{"formula": "a parallel bilayer of InSe in AbbA AbbA stacking", "case": "at +1% biaxial strain, sites lettered from the bottom, anions in capitals", "xc": "DFT-LDA", "remark": "not checked against measurements", "energy relative to AbbA BccB stacking [meV per unit cell]": 87.46, "interlayer spacing between the facing atomic planes [Å]": 3.719}
{"formula": "gas-phase reaction Al(N(CH3)2)2(EtCp) → Al(cyclo[C(CH2)CHCHCHCH])(N(CH3)2)2 + CH3", "xc": "a collision-limit estimate on ωB97M(2)//PBE0-D3(BJ) with Lindemann falloff", "remark": "not checked against measurements", "log10 of an upper bound on the rate constant in s⁻¹ (300 °C, in 100 Pa of N2)": -10.4}